## amorphous InGaZnO4 (cooled at 270 K/ps), O atom (bonded to 2 In and 1 Ga; 3.51 Å from the defect) at an O vacancy (charge 0; the missing O was bonded to 2 In and 2 Zn; nearest metals Zn at 1.7 Å, In at 1.9 Å, In at 2.1 Å, Zn at 2.6 Å and Zn at 3.2 Å)
r²SCAN results
remark: not checked against measurements; a learned potential made the glass; with the core hole its sign may differ
initial-state O 1s binding energy relative to the average for oxygen in the defect-free film: -0.06 eV
initial-state ΔBE(O 1s) vs. the same atom without the defect: -0.13 eV